Calculated properties

| compound | symmetry | theory | calculated E_gap [eV] |
|---|---|---|---|
| Mo4S5Se3 | Pm | r2SCAN+rVV10 | 0.72 |